When a neutral ytterbium-on-nickel antisite in C15 YbNi2 (Yb-rich environment, 24 atoms per supercell) is calculated with PET-OMat-S (machine-learned potential), the E_form is 1.3 eV.
We ran HSEsol on Pb3O4 in Pbam and found that its calculated widest gap in the density of states around E_F is 1.860 eV and its calculated ε(lowest unoccupied) − ε(highest occupied) is 1.860 eV. Experiment gives Pb3O4 (P42/mbc) a band gap of 2.1 eV (n-type).
We ran PBEsol+DMFT on VMnFeAl in F-43m and found that its long-time d-shell moment in the paramagnet (maximum over sites) is 0.689 Bohr magnetons, its maximum instantaneous local moment of a d shell is 2.024 Bohr magnetons and its quasiparticle mass renormalisation is 1.629.
When Ta substituting for Sc (10-fold site) in Sc3FeSi3 in C2/m (1 in 18) is calculated with optB88-vdW (remark: doubtful: it includes the strain energy of another functional's geometry), the substitutional energy is 0.9 eV.